First-principles data

Sc2Ir3RuAs4 in C222 / DFT (PBEsol) / volume: 16.7 A^3/atom
K2NaAlP2 in Ibam, Hg_{Na} center, 25% Hg-doped / DFT (r2SCAN) / length of lattice vector a: 6.666 Å / cell length b: 14.59 Å / unit-cell parameter c: 6.251 Å / average distance from the dopant site to its 12 nearest neighbors: 3.169 Å / volumetric strain based on volume per atom: 0.618 %
Mn2VS4 in C2/m / DFT (PBEsol) / D(E) averaged from about 0.2 eV below to about 0.2 eV above EF: 0.738 states/eV per atom / spin polarization ratio near the Fermi energy: -38.43 % / highest spin magnetic moment among all atomic sites: 2.051 μ_B
In5Ga2As7 in P1, Te_{As} center (site 7 of 7), site fraction 1/14 / DFT (r2SCAN) / length of lattice vector a: 4.289 Å / cell length b: 7.370 Å / unit-cell parameter c: 12.80 Å / average distance from the dopant site to its 4 nearest neighbors: 2.832 Å / volumetric strain based on volume per atom: 3.050 %
CrMo3C2 in Fmm2 / DFT (r2SCAN) / E_form: 0.25 eV atom⁻¹
MgScSe2 in R3m, P_{Se} center (site 1 of 2), site fraction 1/14 / BEEF-vdW (remark: doubtful: it includes the strain energy of another functional's geometry) / substitution energy E_sub: 0.46 eV
PdAgZnIn in F-43m / DFT (r2SCAN) / E_form: -0.27 eV atom⁻¹
Ag2In2Se3Te in C2, As substituting for Te, 1 in 4 / hybrid DFT (HSE06) / theoretical max. energy gap near EF: 0.720 eV / theoretical electronic gap between occupied and empty levels: 0.000 eV